1. IrTeSe in No. 62: r2SCAN+rVV10 with the gap of HSE06, with independent particles extinction coefficient k of the film at 365 nm 2.40, thin-film refractive index (n) at λ = 365 nm 3.86